Calculated properties

compound  space group  case  functional  remark  result
Hf3SiO8  P-43m  -  DFT (PBEsol)  -  volume 10.2 Å³ per atom
tetragonal Al3Ru2  I4/mmm  +3.38% shear strain between [100] and [001]  LDA (VWN)  -  density of states within about 0.2 eV of the Fermi level 0.284 states/eV per atom
trigonal Zr2Se3Te  P3m1  -  r2SCAN+D3(BJ)  -  density 5.640 g/cm³; mean distance to the nearest neighbour 2.723 Å; lattice constant a 3.830 Å; lattice constant c 12.68 Å; mean distance from the Zr site to its 6 nearest neighbours 2.743 Å
NaGeSb  P63mc  -  DFT (PBEsol)  without LO-TO splitting  highest zone-center phonon 219 cm⁻¹
tetragonal Cu2Nb3  I4/mmm  on the lattice of V3Cu2  DFT (r2SCAN)  -  resistivity from phonons at 300 K (in the basal plane) 14.88 μΩ cm; resistivity from phonons at 300 K (along c) 19.95 μΩ cm; electron-phonon coupling constant λ 0.818; electrons' mean free path at 300 K 5.996 nm
rhombohedral zinc metasilicate (ZnSiO3)  R3c  -  DFT (PBEsol)  without LO-TO splitting  highest zone-center phonon 812 cm⁻¹
tetragonal AlAgSr2  P4/mmm  -  MACE-MPA-0 (machine-learned potential)  -  shear modulus (Hill average) 17.84 GPa; Young's modulus (Hill average) 43.80 GPa; elastic constant C11 45.26 GPa; elastic constant C12 13.45 GPa; elastic constant C13 20.50 GPa; elastic constant C33 41.97 GPa
monoclinic Al2In2PSbAs2  Pm  -  WC  -  volume 26.6 Å³ per atom
rhombohedral LaRbSTe  R3m  -  DFT (PBEsol)  without LO-TO splitting  highest zone-center phonon 200 cm⁻¹
tetragonal MgAg2GeTe4  I-4  -  DFT-LDA  -  formation energy -0.11 eV per atom
tetragonal Ga3P2As  I-4m2  -3% biaxial strain in the (001) plane  v2-sregTM  -  calculated band gap 1.23 eV
orthorhombic TiTaN2  Pmma  -  MACE-MPA-0 (machine-learned potential)  -  formation energy -1.25 eV per atom
orthorhombic Pd3Na2O4  Immm  +2% uniaxial strain along [001]  DFT (r2SCAN)  -  energy relative to the unstrained cell 1.574 meV/atom; uniaxial stress, positive in tension 2.031 GPa
tetragonal Zn3IrTi4  P4/mmm  -  hybrid DFT (HSE06)  -  bulk modulus 151 GPa
CaGd2InS  P4/mmm  -  hybrid DFT (HSE06)  not the ground state  bulk modulus 55 GPa
tetragonal RuTa2  I4/mmm  -  DFT (PBEsol)  -  density of states within about 0.2 eV of the Fermi level 0.862 states/eV per atom; mean Fermi velocity 3.968 10⁵ m/s; Drude plasma energy (mean over directions) 5.800 eV; Drude plasma energy (in the basal plane) 6.189 eV; Drude plasma energy (along c) 4.932 eV; resistivity times mean free path, ρλ (mean over directions) 7.951 10⁻¹⁶ Ω m²
orthorhombic ZnCdMg2TeSe3  Pmm2  -  DFT (r2SCAN)  -  mean distance from Se to its 4 nearest neighbours 2.591 Å
rhombohedral AlGaN2  R-3m  +3% shear strain between [0001] and [1-100]  DD-r2SCANH  -  calculated smallest direct gap 4.476 eV
trigonal Al3InB2Sb6  P3m1  -  DFT (r2SCAN)  without LO-TO splitting  highest zone-center phonon 543 cm⁻¹
rhombohedral GaInF6  R-3  -  DFT (PBEsol)  -  formation energy -2.58 eV per atom
CsCl-type ZnRh  -  -  SCAN  -  volume 13.1 Å³ per atom
Mg2Ga3AlO8  R3m  -1.5% biaxial strain in the (0001) plane  DFT-LDA  -  calculated smallest direct gap 3.206 eV
cubic CoCaLiH6  F-43m  -2% biaxial strain in the (110) plane  DFT (PBEsol)  -  static dielectric constant 10.9
Rb2NbSeCl5  I4mm  at 6 GPa  DFT (PBEsol)  -  volume 22.9 Å³ per atom